First-principles data

| crystal | symmetry | system | theory | remark | result |
|---|---|---|---|---|---|
| VPt₃S₂Se₆ | - | P dopant on a S site (next to 3 Pt) in a sheet, on 1 of 6 sublattice sites | r2SCAN meta-GGA | - | total spin moment ms of the cell 2 μB; highest spin magnetic moment among all atomic sites 1.276 μB |
| PtPd4Cu4 | I4/mmm | neutral Pt-on-Cu antisite, 27-atom cell | HSE12s | - | DOS within ~0.4 eV of EF 0.455 states/eV per atom |
| YGeS | #129 | (101)-oriented surface, 10.3 Å thick layer | r2SCAN+D3(BJ) | - | electron work function 4.36 eV |
| CaZn₄Al₂ | #139 | (101)-oriented surface, 12.3 Å thick layer | optB86b-vdW | - | electron work function 4.50 eV |
| NbMo₆ | #148 | neutral Mo antisite on the Nb site, calculated in a cell of 35 atoms | r2SCAN meta-GGA | - | DOS within ~0.4 eV of EF 0.538 states/eV per atom |
| TaPd₂ | #71 | (010)-oriented surface, 3.8 Å thick layer | r2SCAN+SOC | - | electron work function 5.07 eV |
| Ge4Si11C | Pm | - | optB86b-vdW | - | DOS within ~0.4 eV of EF 0.074 states/eV per atom |
| Mg₂CdHgTe₄ | #38 | I dopant on a Te site (next to 1 Cd, 1 Hg and 2 Mg), on 1 of 16 sublattice sites | HSE06 hybrid DFT | doubtful: it includes the strain energy of another functional's geometry | substitution energy 0.86 eV |